DFT results

Crystal & Symmetry & Theory & Remark & Result & measured \\
\hline
Cs$_{3}$Ti$_{2}$Br$_{9}$ & Cmc2$_{1}$ & r2SCAN+U+rVV10 & - & highest phonon frequency ω$_{max}$ 299 cm-1; frequency of the highest longitudinal optical (LO) mode at the Γ point 297 cm-1; average phonon frequency ⟨ω⟩ 105 cm-1; Debye characteristic temperature from the first moment of the phonon spectrum 201 K; width of the largest phonon bandgap 29 cm-1; zero-point vibrational energy 19.5 meV per atom & - \\
BeSnN$_{2}$ & Pna2$_{1}$ & r2SCAN meta-GGA & - & highest phonon frequency ω$_{max}$ 831 cm-1; frequency of the highest longitudinal optical (LO) mode at the Γ point 831 cm-1; average phonon frequency ⟨ω⟩ 473 cm-1; Debye characteristic temperature from the first moment of the phonon spectrum 908 K; width of the largest phonon bandgap 131 cm-1; zero-point vibrational energy 88.0 meV per atom & - \\
Li2MnO2 & P-3m1 & r2SCAN+U & - & highest phonon frequency ω$_{max}$ 680 cm-1; average phonon frequency ⟨ω⟩ 376 cm-1; Debye characteristic temperature from the first moment of the phonon spectrum 721 K; width of the largest phonon bandgap 0 cm-1; zero-point vibrational energy 69.9 meV per atom; c$_{v}$ at 298 K 0.930 J/g·K & - \\
Ca2GaIrO6 & P21/c & r2SCAN meta-GGA & may be too low, without LO-TO splitting & highest phonon frequency ω$_{max}$ 755 cm-1 & - \\
U$_{2}$RuC$_{2}$ & I4/mmm & r2SCAN meta-GGA & - & highest phonon frequency ω$_{max}$ 581 cm-1; average phonon frequency ⟨ω⟩ 248 cm-1; Debye characteristic temperature from the first moment of the phonon spectrum 476 K; width of the largest phonon bandgap 177 cm-1; zero-point vibrational energy 46.1 meV per atom; c$_{v}$ at 298 K 0.178 J/g·K & - \\
MnB$_{2}$O$_{4}$ & C2/c & r2SCAN+U & - & highest phonon frequency ω$_{max}$ 1223 cm-1; frequency of the highest longitudinal optical (LO) mode at the Γ point 1222 cm-1; average phonon frequency ⟨ω⟩ 592 cm-1; Debye characteristic temperature from the first moment of the phonon spectrum 1137 K; width of the largest phonon bandgap 0 cm-1; zero-point vibrational energy 110.2 meV per atom & - \\
CdI2-type silicon disulfide & P-3m1 & r2SCAN+rVV10 & - & highest phonon frequency ω$_{max}$ 593 cm-1; frequency of the highest longitudinal optical (LO) mode at the Γ point 592 cm-1; average phonon frequency ⟨ω⟩ 304 cm-1; Debye characteristic temperature from the first moment of the phonon spectrum 583 K; width of the largest phonon bandgap 0 cm-1; zero-point vibrational energy 56.5 meV per atom & - \\
Th$_{2}$O(PO$_{4}$)$_{2}$ (dithorium oxide phosphate) & Cmce & r2SCAN meta-GGA & - & highest phonon frequency ω$_{max}$ 1224 cm-1; average phonon frequency ⟨ω⟩ 438 cm-1; Debye characteristic temperature from the first moment of the phonon spectrum 840 K; width of the largest phonon bandgap 182 cm-1; zero-point vibrational energy 81.5 meV per atom; c$_{v}$ at 298 K 0.336 J/g·K & - \\
Ho$_{3}$CuSiS$_{7}$ & P6$_{3}$ & r2SCAN meta-GGA & - & highest phonon frequency ω$_{max}$ 574 cm-1; frequency of the highest longitudinal optical (LO) mode at the Γ point 574 cm-1; average phonon frequency ⟨ω⟩ 222 cm-1; Debye characteristic temperature from the first moment of the phonon spectrum 425 K; width of the largest phonon bandgap 95 cm-1; zero-point vibrational energy 41.2 meV per atom & - \\
AuSb$_{2}$Xe$_{2}$F$_{12}$ & P-1 & r2SCAN+rVV10 & - & highest phonon frequency ω$_{max}$ 691 cm-1; frequency of the highest longitudinal optical (LO) mode at the Γ point 691 cm-1; average phonon frequency ⟨ω⟩ 262 cm-1; Debye characteristic temperature from the first moment of the phonon spectrum 502 K; width of the largest phonon bandgap 112 cm-1; zero-point vibrational energy 48.7 meV per atom & - \\
Cs2RbV3F12 & P-1 & r2SCAN+U & - & highest phonon frequency ω$_{max}$ 666 cm-1; frequency of the highest longitudinal optical (LO) mode at the Γ point 666 cm-1; average phonon frequency ⟨ω⟩ 254 cm-1; Debye characteristic temperature from the first moment of the phonon spectrum 487 K; width of the largest phonon bandgap 23 cm-1; zero-point vibrational energy 47.2 meV per atom & - \\
AgCu$_{3}$O$_{4}$ & P4$_{2}$/m & r2SCAN meta-GGA & may be too low, without LO-TO splitting & highest phonon frequency ω$_{max}$ 634 cm-1 & - \\
BaIr$_{2}$O$_{6}$ & R3 & r2SCAN meta-GGA & may be too low, without LO-TO splitting & highest phonon frequency ω$_{max}$ 705 cm-1 & - \\
BaSrMn$_{2}$O$_{6}$ & P6$_{3}$/mmc & r2SCAN+U & - & highest phonon frequency ω$_{max}$ 771 cm-1; average phonon frequency ⟨ω⟩ 341 cm-1; Debye characteristic temperature from the first moment of the phonon spectrum 654 K; width of the largest phonon bandgap 0 cm-1; zero-point vibrational energy 63.4 meV per atom; c$_{v}$ at 298 K 0.451 J/g·K & - \\
Ba$_{2}$TaVO$_{6}$ & I4/mmm & r2SCAN+U & - & highest phonon frequency ω$_{max}$ 791 cm-1; average phonon frequency ⟨ω⟩ 314 cm-1; Debye characteristic temperature from the first moment of the phonon spectrum 602 K; width of the largest phonon bandgap 65 cm-1; zero-point vibrational energy 58.4 meV per atom; c$_{v}$ at 298 K 0.334 J/g·K & - \\
KSb(PO$_{4}$)$_{2}$ & R-3 & r2SCAN meta-GGA & - & highest phonon frequency ω$_{max}$ 1289 cm-1; frequency of the highest longitudinal optical (LO) mode at the Γ point 1289 cm-1; average phonon frequency ⟨ω⟩ 479 cm-1; Debye characteristic temperature from the first moment of the phonon spectrum 918 K; width of the largest phonon bandgap 248 cm-1; zero-point vibrational energy 89.0 meV per atom & - \\
Gd$_{2}$Mo$_{2}$O$_{7}$ & I4$_{1}$/a & r2SCAN+U & - & highest phonon frequency ω$_{max}$ 736 cm-1; average phonon frequency ⟨ω⟩ 331 cm-1; Debye characteristic temperature from the first moment of the phonon spectrum 634 K; width of the largest phonon bandgap 49 cm-1; zero-point vibrational energy 61.5 meV per atom; c$_{v}$ at 298 K 0.350 J/g·K & - \\
zinc silicate-III & - & r2SCAN meta-GGA & - & highest phonon frequency ω$_{max}$ 1031 cm-1; frequency of the highest longitudinal optical (LO) mode at the Γ point 1031 cm-1; average phonon frequency ⟨ω⟩ 426 cm-1; Debye characteristic temperature from the first moment of the phonon spectrum 816 K; width of the largest phonon bandgap 213 cm-1; zero-point vibrational energy 79.1 meV per atom & Zn2SiO4 (willemite, R-3): Debye temperature 815 K (298 K, calorimetric, effective value from room-temperature heat capacity) \\
Ag$_{2}$PbGeS$_{4}$ & Ama2 & r2SCAN meta-GGA & - & highest phonon frequency ω$_{max}$ 401 cm-1; frequency of the highest longitudinal optical (LO) mode at the Γ point 401 cm-1; average phonon frequency ⟨ω⟩ 165 cm-1; Debye characteristic temperature from the first moment of the phonon spectrum 316 K; width of the largest phonon bandgap 80 cm-1; zero-point vibrational energy 30.6 meV per atom & - \\
Ba$_{2}$In$_{2}$O$_{5}$ (barium indate) & C2/c & r2SCAN meta-GGA & has imaginary modes & highest phonon frequency ω$_{max}$ 666 cm-1; frequency of the highest longitudinal optical (LO) mode at the Γ point 666 cm-1 & - \\
BiGaSeO6 & P-31c & r2SCAN meta-GGA & - & highest phonon frequency ω$_{max}$ 716 cm-1; average phonon frequency ⟨ω⟩ 376 cm-1; Debye characteristic temperature from the first moment of the phonon spectrum 721 K; width of the largest phonon bandgap 28 cm-1; zero-point vibrational energy 69.9 meV per atom; c$_{v}$ at 298 K 0.367 J/g·K & - \\
Hg4BeSe5 & I-4 & r2SCAN+rVV10 & may be too low, without LO-TO splitting & highest phonon frequency ω$_{max}$ 461 cm-1 & - \\
Ti$_{6}$CN$_{2}$ & P4$_{2}$/mnm & r2SCAN meta-GGA & - & highest phonon frequency ω$_{max}$ 688 cm-1; average phonon frequency ⟨ω⟩ 362 cm-1; Debye characteristic temperature from the first moment of the phonon spectrum 695 K; width of the largest phonon bandgap 99 cm-1; zero-point vibrational energy 67.4 meV per atom; c$_{v}$ at 298 K 0.525 J/g·K & - \\
elpasolite cesium sodium indium chloride & - & r2SCAN+rVV10 & - & highest phonon frequency ω$_{max}$ 304 cm-1; frequency of the highest longitudinal optical (LO) mode at the Γ point 301 cm-1; average phonon frequency ⟨ω⟩ 129 cm-1; Debye characteristic temperature from the first moment of the phonon spectrum 247 K; width of the largest phonon bandgap 12 cm-1; zero-point vibrational energy 23.9 meV per atom & - \\
YGaSi & Imma & r2SCAN meta-GGA & - & highest phonon frequency ω$_{max}$ 440 cm-1; average phonon frequency ⟨ω⟩ 197 cm-1; Debye characteristic temperature from the first moment of the phonon spectrum 378 K; width of the largest phonon bandgap 59 cm-1; zero-point vibrational energy 36.7 meV per atom; c$_{v}$ at 298 K 0.366 J/g·K & - \\
orthorhombic dicalcium silicide & - & r2SCAN meta-GGA & - & highest phonon frequency ω$_{max}$ 303 cm-1; frequency of the highest longitudinal optical (LO) mode at the Γ point 303 cm-1; average phonon frequency ⟨ω⟩ 173 cm-1; Debye characteristic temperature from the first moment of the phonon spectrum 331 K; width of the largest phonon bandgap 0 cm-1; zero-point vibrational energy 32.1 meV per atom & - \\
Ca2Ni3O8 & C2/m & r2SCAN+U & - & highest phonon frequency ω$_{max}$ 725 cm-1; frequency of the highest longitudinal optical (LO) mode at the Γ point 725 cm-1; average phonon frequency ⟨ω⟩ 415 cm-1; Debye characteristic temperature from the first moment of the phonon spectrum 797 K; width of the largest phonon bandgap 0 cm-1; zero-point vibrational energy 77.3 meV per atom & - \\
Ga$_{2}$AlCrSe$_{6}$ & C2/c & r2SCAN meta-GGA & - & highest phonon frequency ω$_{max}$ 322 cm-1; frequency of the highest longitudinal optical (LO) mode at the Γ point 322 cm-1; average phonon frequency ⟨ω⟩ 171 cm-1; Debye characteristic temperature from the first moment of the phonon spectrum 328 K; width of the largest phonon bandgap 0 cm-1; zero-point vibrational energy 31.8 meV per atom & - \\
W3Ni3C & Fd-3m & r2SCAN meta-GGA & - & highest phonon frequency ω$_{max}$ 633 cm-1; average phonon frequency ⟨ω⟩ 239 cm-1; Debye characteristic temperature from the first moment of the phonon spectrum 459 K; width of the largest phonon bandgap 173 cm-1; zero-point vibrational energy 44.5 meV per atom; c$_{v}$ at 298 K 0.206 J/g·K & - \\
HfTa(PO$_{4}$)$_{3}$ & R3c & r2SCAN meta-GGA & - & highest phonon frequency ω$_{max}$ 1297 cm-1; average phonon frequency ⟨ω⟩ 501 cm-1; Debye characteristic temperature from the first moment of the phonon spectrum 960 K; width of the largest phonon bandgap 275 cm-1; zero-point vibrational energy 93.1 meV per atom; c$_{v}$ at 298 K 0.424 J/g·K & - \\
CsLi$_{2}$(OH)$_{3}$ & P2$_{1}$/m & r2SCAN meta-GGA & - & highest phonon frequency ω$_{max}$ 3822 cm-1; average phonon frequency ⟨ω⟩ 748 cm-1; Debye characteristic temperature from the first moment of the phonon spectrum 1436 K; width of the largest phonon bandgap 2812 cm-1; zero-point vibrational energy 139.2 meV per atom; c$_{v}$ at 298 K 0.752 J/g·K & - \\
NiCo$_{2}$SiO$_{4}$ & Cm & r2SCAN+U & may be too low, without LO-TO splitting & highest phonon frequency ω$_{max}$ 967 cm-1 & - \\